DFT results

Crystal & Space group & System & Functional & Remark & Surface energy per unit area [J/m2] \\
\hline
scheelite-type ZrGeO$_4$(105) surface & - & - & r²SCAN & - & 1.44 \\
ScNbO$_4$(010) surface & P2$_1$ & - & r²SCAN & - & 1.15 \\
YTcRu(100) surface & Cmcm & - & r²SCAN & - & 1.98 \\
LiCaPO$_4$(11-20) surface & P6$_3$ & - & r²SCAN & - & 0.94 \\
Ti2Ni2Sn & P42/mnm & (100) surface, no spin & r²SCAN & - & 2.05 \\
ordered Zr$_{0.25}$Ti$_{0.75}$O$_2$(110) surface & I-42d & - & r²SCAN+rVV10 & - & 0.97 \\
Y$_2$NiIr(211) surface & Fm-3m & spin-unpolarized & r²SCAN & - & 1.43 \\
ordered Mg$_{0.2}$Cd$_{0.8}$Sb$_{0.3}$As$_{1.7}$(10-1) surface & C2 & - & r²SCAN+rVV10 & may be polar & 0.75 \\
Sc$_3$GaC(310) surface & Pm-3m & - & r²SCAN & - & 1.91 \\
Nb$_6$PtAl(110) surface & Pm-3 & - & r²SCAN & - & 2.55 \\
Sc$_4$Se$_3$S$_2$(101) surface & C2/m & - & r²SCAN+rVV10 & - & 0.69 \\
BiCoTe(100) surface & P2$_1$3 & spin-unpolarized & r²SCAN+rVV10 & - & 1.01 \\
Na$_4$HgP$_2$(0001) surface & R-3m & - & r²SCAN+rVV10 & - & 0.29 \\
CoFe$_2$Te$_3$(001) surface & Imm2 & - & r²SCAN & - & 0.74 \\
Bi$_3$ScS$_6$(10-10) surface & R-3 & - & r²SCAN+rVV10 & - & 0.48 \\
KBa3Zr2Nb2O12 & P-4m2 & (001) surface & r²SCAN & - & 1.08 \\